DFT results

tetragonal LiIn$_{2}$PS$_{2}$ (#119) (carriers: holes, per-atom: 0.1) was studied in r²SCAN, where its superconducting temperature with 0.1 holes per atom in r2SCAN equals 0.2 K, its superconducting temperature by anisotropic theory with 0.1 holes per atom in r2SCAN equals 0.2 K, its electron-phonon coupling λ with 0.1 holes per atom in r2SCAN equals 0.36 and its logarithmic mean energy of the phonons that couple with 0.1 holes per atom in r2SCAN equals 10.7 meV.
Within r²SCAN, Hg2Cd2ZnTe5 (C2) (carriers: holes, per-atom: 0.1) is found to have a superconducting temperature with 0.1 holes per atom in r2SCAN of 0.0 K, a superconducting temperature by anisotropic theory with 0.1 holes per atom in r2SCAN of 0.0 K, an electron-phonon coupling λ with 0.1 holes per atom in r2SCAN of 0.25 and a logarithmic mean energy of the phonons that couple with 0.1 holes per atom in r2SCAN of 5.8 meV.
Within r²SCAN, CdGaSbTe (Pmn21) (carriers: holes, per-atom: 0.1) is found to have a superconducting temperature with 0.1 holes per atom in r2SCAN of 0.2 K, a superconducting temperature by anisotropic theory with 0.1 holes per atom in r2SCAN of 0.2 K, an electron-phonon coupling λ with 0.1 holes per atom in r2SCAN of 0.38 and a logarithmic mean energy of the phonons that couple with 0.1 holes per atom in r2SCAN of 8.8 meV.